First-principles data

Within HSE06, LaCrCl3F3 [Fmm2, orthorhombic] (remark: doubtful: the cell and its end members may not have kept one structure) is found to have a mixing energy relative to LaCrF6 and LaCrCl6 in the Fm-3m structure of 4.079 meV/atom.